Calculated properties

compound, symmetry, case, functional, result, observed
GeSc2Te4, Fmmm, -, DFT-PBEsol, density ρ 5.779 g/cc; average nearest-neighbor distance 2.878 Å, -
Cs2La2OSb2, Imm2, -, DFT-PBE, density ρ 5.300 g/cc; average nearest-neighbor distance 2.891 Å; a-axis lattice constant 5.024 Å; b-axis length 5.465 Å; unit cell dimension c 18.33 Å; mean distance between the Cs site and its first-shell neighbors 3.761 Å, -
β-AlCo, -, -, DFT-PBEsol, density ρ 6.347 g/cc; average nearest-neighbor distance 2.444 Å; a-axis lattice constant 2.822 Å; shortest Co–X distance (X any atom) 2.444 Å, "density = 6.14 g/cm³ (B2, from lattice parameters), a = 2.863 Å (B2)"
Cr3S6Ti, R3, -, DFT-PBEsol, density ρ 4.175 g/cc; average nearest-neighbor distance 2.330 Å; a-axis lattice constant 5.788 Å; unit cell dimension c 16.30 Å; avg. NN distance at the S site (4 neighbors) 2.356 Å, -
MnO3Sr, I4/mcm, -, DFT-PBE, density ρ 5.640 g/cc; average nearest-neighbor distance 2.059 Å; a-axis lattice constant 5.408 Å; unit cell dimension c 7.673 Å; avg. NN distance at the Sr site (8 neighbors) 2.668 Å, -
ordered In1.5Ga0.5O3, R-3, "R-3 configuration, 12% heteroatomic pairs", DFT-PBEsol, density ρ 7.055 g/cc; average nearest-neighbor distance 2.056 Å; a-axis lattice constant 5.380 Å; unit cell dimension c 28.74 Å, -
wolframite-type NiO4W, -, ferromagnetic (001) planes stacked antiferromagnetically, DFT-r2SCAN, density ρ 7.972 g/cc; average nearest-neighbor distance 1.883 Å, -
AgCl2Li, R-3m, -, DFT-PBEsol, density ρ 3.632 g/cc; average nearest-neighbor distance 2.356 Å; a-axis lattice constant 3.663 Å; unit cell dimension c 21.92 Å; avg. NN distance at the Cl site (4 neighbors) 2.457 Å, -
ordered Zn0.75Cd0.25Te, P-43m, -, DFT-PBEsol, density ρ 5.814 g/cc; average nearest-neighbor distance 2.653 Å; a-axis lattice constant 6.161 Å; avg. NN distance at the Zn site (4 neighbors) 2.636 Å, -
rock-salt CV, -, -, DFT-PBEsol, density ρ 5.996 g/cc; average nearest-neighbor distance 2.058 Å; a-axis lattice constant 4.116 Å; avg. NN distance at the V site (6 neighbors) 2.058 Å, "density = 5.77 g/cm³ (face-centred cubic), a = 4.182 Å (293 K)"
PbTl, R-3m, -, DFT-PBE, density ρ 10.84 g/cc; average nearest-neighbor distance 3.538 Å; a-axis lattice constant 3.553 Å; unit cell dimension c 17.30 Å; avg. NN distance at the Tl site (12 neighbors) 3.545 Å, -
Co2Ag, I4/mcm, -, DFT-PBEsol, density ρ 9.008 g/cc; average nearest-neighbor distance 2.260 Å; a-axis lattice constant 5.717 Å; unit cell dimension c 5.092 Å; avg. NN distance at the Ag site (10 neighbors) 2.570 Å, -
AsBaCaLuO6, P4_2/mmc, -, DFT-PBE, density ρ 6.623 g/cc; average nearest-neighbor distance 2.093 Å; a-axis lattice constant 5.710 Å; unit cell dimension c 8.047 Å, -
NTi, P6_3/mmc, -, DFT-PBEsol, density ρ 5.523 g/cc; average nearest-neighbor distance 2.105 Å; a-axis lattice constant 2.912 Å; unit cell dimension c 5.066 Å; avg. NN distance at the Ti site (6 neighbors) 2.105 Å, NTi (Fm-3m): density = 5.29 g/cm³
AlAs2Sb, P3m1, -, DFT-PBEsol, density ρ 4.754 g/cc; average nearest-neighbor distance 2.654 Å; a-axis lattice constant 4.610 Å; unit cell dimension c 5.666 Å; avg. NN distance at the Sb site (4 neighbors) 2.667 Å, -
TlSe-type InS2Tl, -, -, DFT-r2SCAN, density ρ 6.090 g/cc; average nearest-neighbor distance 2.711 Å; a-axis lattice constant 7.900 Å; unit cell dimension c 6.699 Å; avg. NN distance at the S site (2 neighbors) 2.499 Å, -
NbS8W3, Imm2, -, PBE+D3(BJ), density ρ 7.071 g/cc; average nearest-neighbor distance 2.413 Å; a-axis lattice constant 3.191 Å; b-axis length 23.97 Å; unit cell dimension c 5.533 Å; avg. NN distance at the Nb site (6 neighbors) 2.441 Å, -
C5PbSi4, R3m, -, DFT-PBE, density ρ 5.273 g/cc; average nearest-neighbor distance 1.914 Å; a-axis lattice constant 3.218 Å; unit cell dimension c 40.00 Å; avg. NN distance at the Pb site (4 neighbors) 2.185 Å, -
ClH2Li2P, Pm, -, PBE+D3(BJ), "density ρ 1.699 g/cc; average nearest-neighbor distance 1.916 Å; a-axis lattice constant 3.678 Å; b-axis length 3.426 Å; unit cell dimension c 6.385 Å; ∠(a, c) of the conventional cell 91.18 degrees", -
Ag2BrCl4Li3, R3m, -, DFT-PBE, density ρ 3.139 g/cc; average nearest-neighbor distance 2.446 Å; a-axis lattice constant 4.057 Å; unit cell dimension c 51.01 Å; avg. NN distance at the Li site (4 neighbors) 2.431 Å, -
face-centered cubic Al, -, under biaxial strain of +2% in the (001) plane, DFT-PBEsol, density ρ 2.695 g/cc; average nearest-neighbor distance 2.850 Å; shortest Al nearest-neighbour distance 2.850 Å; d_max from Al to its first coordination shell 2.896 Å; lattice strain perpendicular to the (001) planes -1.228 %, "unstrained Al (fcc, Fm-3m): density = 2.7 g/cm³"
Hf2N2O, C2/c, -, DFT-r2SCAN, density ρ 10.77 g/cc; average nearest-neighbor distance 2.077 Å, -
Au3NiSn4, Pmma, -, DFT-PBEsol, density ρ 11.15 g/cc; average nearest-neighbor distance 2.701 Å; a-axis lattice constant 5.473 Å; b-axis length 4.094 Å; unit cell dimension c 14.95 Å; avg. NN distance at the Ni site (8 neighbors) 2.642 Å, -
ordered PbSe0.5S0.5, P4mm, -, rev-vdW-DF2, density ρ 7.800 g/cc; average nearest-neighbor distance 3.003 Å; a-axis lattice constant 4.285 Å; unit cell dimension c 6.094 Å; avg. NN distance at the Pb site (3 neighbors) 3.021 Å, -
Mo3Se4Te4Ti, P3m1, -, PBE+D3(BJ), density ρ 7.294 g/cc; average nearest-neighbor distance 2.612 Å; a-axis lattice constant 3.408 Å; unit cell dimension c 26.30 Å; avg. NN distance at the Ti site (6 neighbors) 2.642 Å, -
COPbTi, P3m1, -, rev-vdW-DF2, density ρ 7.193 g/cc; average nearest-neighbor distance 2.054 Å; a-axis lattice constant 3.420 Å; unit cell dimension c 6.450 Å; avg. NN distance at the Ti site (4 neighbors) 2.006 Å, -
InSb, P4/mmm, -, DFT-PBE, density ρ 6.980 g/cc; average nearest-neighbor distance 3.339 Å; a-axis lattice constant 3.339 Å; unit cell dimension c 5.049 Å; avg. NN distance at the In site (14 neighbors) 3.604 Å, "InSb (cubic, F-43m): density = 5.775 g/cm³ (300 K)"
ordered ReS1.5Se0.5, P3m1, -, PBE+D3(BJ), density ρ 8.706 g/cc; average nearest-neighbor distance 2.414 Å; a-axis lattice constant 3.149 Å; unit cell dimension c 12.16 Å; avg. NN distance at the Re site (6 neighbors) 2.435 Å, -
CaO2Zn, Cmmm, -, DFT-r2SCAN, density ρ 3.756 g/cc; average nearest-neighbor distance 2.044 Å; a-axis lattice constant 7.891 Å; b-axis length 8.804 Å; unit cell dimension c 3.499 Å; avg. NN distance at the Ca site (4 neighbors) 2.236 Å, -
AlN, P-6m2, -, DFT-PBE, density ρ 3.778 g/cc; average nearest-neighbor distance 2.086 Å; a-axis lattice constant 2.838 Å; unit cell dimension c 2.583 Å; shortest Al–X distance (X any atom) 2.086 Å, "AlN (hexagonal, P63mc): density = 3.26 g/cm³ (theoretical)"
CdZnAl4O8, F-43m, +1.5% uniaxial strain along [110], DFT-PBE, density ρ 4.715 g/cc; average nearest-neighbor distance 1.952 Å; shortest O nearest-neighbour distance 1.919 Å; d_max from O to its first coordination shell 2.102 Å; average Poisson strain -0.449 %, -
ordered MnTe0.5Se0.5, R-3m, -, DFT-PBEsol, density ρ 6.446 g/cc; average nearest-neighbor distance 2.684 Å; a-axis lattice constant 3.858 Å; unit cell dimension c 18.97 Å; avg. NN distance at the Te site (6 neighbors) 2.838 Å, -